Computed values

[DFT (r2SCAN)] SrCo2B2N (space group No. 139), at 5 GPa (remark: without LO-TO splitting): highest zone-center phonon frequency = 1129 cm-1
[DFT (PBEsol)] CaAgP (space group No. 194) (remark: without LO-TO splitting): highest zone-center phonon frequency = 273 cm-1
[r2SCAN+D3(BJ)] SrCdAsI (space group R-3m), +2% biaxial strain in the (0001) plane, other dimensions held (remark: without LO-TO splitting): highest zone-center phonon frequency = 178 cm-1
[DFT (r2SCAN)] stannite Cu2HgSnS4, under uniaxial strain of -0.8% in the [100] direction (remark: without LO-TO splitting): highest zone-center phonon frequency = 344 cm-1